## Ru(Me-amd)2(CO)$_{2}$/HCOOH thermal ALD process for Ru on Ru(0001), doses: 10 Pa for 2 s then 100 Pa for 10 s, with 5 s purges, Me-amd: N,N'-dimethylacetamidinate
a mean-field microkinetic model on RPBE//rev-vdW-DF2 (worse than guessing on published processes) results
remark: this model missed its lab check; the precursor already loosens a ligand as it lands; the model has no sink for the precursor's carbon, so any that stays limits growth; no growth of Ru; that may be false, as this functional puts deposition too far uphill
net growth per cycle (GPC) of Ru at 300 °C: 0.00 atoms/nm²
net growth per cycle (GPC) of Ru at 400 °C: 0.00 atoms/nm²